DFT-PBEsol predicts that Al2NP [P3m1] has an enthalpy of formation of -0.71 eV/atom.
MS2 predicts that CuGaRbAs2 [P-4m2] (remark: doubtful: it includes the strain energy of another functional's geometry) has an enthalpy of formation of -0.19 eV/atom.